Calculated properties

[vdW-DF-C09] rock salt SiC: calculated electronic band gap = 0.0 eV [experiment: SiC (4H): band gap 3.2 eV (approximate value)]